Calculated properties

Ba$_{4}$NiSbO$_{8}$ [Cmmm] was studied in r2SCAN+U, where its vibrational free energy (50 K) equals 50 meV/atom, its vibrational free energy (100 K) equals 48 meV/atom, its vibrational free energy (200 K) equals 35 meV/atom, its vibrational free energy (298 K) equals 13 meV/atom, its vibrational free energy (600 K) equals -93 meV/atom and its vibrational free energy (1000 K) equals -291 meV/atom.
LiCaCrF6 [P-31c] (at 300 K) was studied in r2SCAN+U, where its median free path (heat carriers) equals 18 nm, its median speed (heat carriers) equals 3.0 km/s and its median lifetime (heat carriers) equals 5.2 ps.